## tetragonal CaPbF4 (I41/amd, tetragonal)
PET-MAD-S 1.6 (machine-learned potential) results
bulk modulus B_0: 77 GPa